Calculated properties

We ran r2SCAN on LaHfNbN3 (P21/m) and found that its ΔEf is -1.60 eV/atom. When Rb2CuHCl6 (I4/mmm, tetragonal) is calculated with r2SCAN+rVV10, the ΔEf is -1.35 eV/atom. We ran r2SCAN+rVV10 on C17H14O3S (P-1) and found that its ΔEf is -0.15 eV/atom. When Cu3Mn3O8 spinel (P4332, cubic) is calculated with r2SCAN+U, the ΔEf is -1.46 eV/atom. When CsHo(SeO4)2 (P-3) is calculated with r2SCAN, the ΔEf is -1.72 eV/atom. We ran r2SCAN on V2FeCoP2 (Pmc21, orthorhombic) and found that its ΔEf is -0.77 eV/atom. When Ir2In2B (Immm, orthorhombic) is calculated with r2SCAN, the ΔEf is -0.29 eV/atom. When Nb2Ni3Cu (P63/mmc, hexagonal) is calculated with r2SCAN, the ΔEf is -0.13 eV/atom. We ran r2SCAN on BaSr2RhO6 (P21/c, monoclinic) and found that its ΔEf is -2.09 eV/atom. We ran r2SCAN on CaMnAl9 (P63/mmc, hexagonal) and found that its ΔEf is -0.13 eV/atom. We ran r2SCAN on YScCr2B8 (P2/m, monoclinic) and found that its ΔEf is -0.71 eV/atom. We ran r2SCAN+U+rVV10 on Tl2SrVCl6 (R-3, rhombohedral) and found that its ΔEf is -1.78 eV/atom. We ran r2SCAN+U+rVV10 on CuCo2Br6 (C2/c, monoclinic) and found that its ΔEf is -0.51 eV/atom. We ran r2SCAN on K2SrCu3F12 (R-3m) and found that its ΔEf is -2.49 eV/atom. When L10 AgAu is calculated with r2SCAN, the ΔEf is -0.08 eV/atom. In the lab, Ag0.5Au0.5 (alloy, Fm-3m) shows a formation enthalpy of -0.95 kcal/mol, or -0.0412 eV/atom (solid solution). When LiSr2TcN4 (P21/m, monoclinic) is calculated with r2SCAN, the ΔEf is -0.91 eV/atom. When Nb14AlSn (P4/mmm, tetragonal) is calculated with r2SCAN, the ΔEf is -0.07 eV/atom. When Na5Cr(PO4)2F2 (P-3, trigonal) is calculated with r2SCAN+U, the ΔEf is -2.63 eV/atom. We ran r2SCAN on thallium(I) molybdate (Tl2MoO4) (C2, monoclinic) and found that its ΔEf is -1.68 eV/atom. When BaCdPuO5 (C2/c, monoclinic) is calculated with r2SCAN+U, the ΔEf is -2.48 eV/atom. When FrZnVF6 (Imma, orthorhombic) is calculated with r2SCAN+U, the ΔEf is -3.03 eV/atom. When LiSrPaSe4 (Imma, orthorhombic) is calculated with r2SCAN+rVV10, the ΔEf is -1.71 eV/atom. When TiTaAu4 (P4/mmm, tetragonal) is calculated with r2SCAN, the ΔEf is -0.23 eV/atom. We ran r2SCAN on Ba2NiIrIn4 (Amm2, orthorhombic) and found that its ΔEf is -0.45 eV/atom. We ran r2SCAN on SrYGa (Pnma, orthorhombic) and found that its ΔEf is -0.44 eV/atom. When Pa7Tl (Fm-3m, cubic) is calculated with r2SCAN, the ΔEf is 0.01 eV/atom. When Na2CeSnSe4 (P2/m, monoclinic) is calculated with r2SCAN+rVV10, the ΔEf is -1.36 eV/atom. When NbRh4Al5 (P4/mmm, tetragonal) is calculated with r2SCAN, the ΔEf is -1.00 eV/atom. When Sc2Ni3Cu (P63/mmc, hexagonal) is calculated with r2SCAN, the ΔEf is -0.43 eV/atom. We ran r2SCAN on Tb3Au3Sb4 (I-43d, cubic) and found that its ΔEf is -0.96 eV/atom. When C26H28N6O4S2 (P-1, triclinic) is calculated with r2SCAN+rVV10, the ΔEf is -0.14 eV/atom. We ran r2SCAN+rVV10 on NbNi2TeSe2 (P21/m) and found that its ΔEf is -0.57 eV/atom.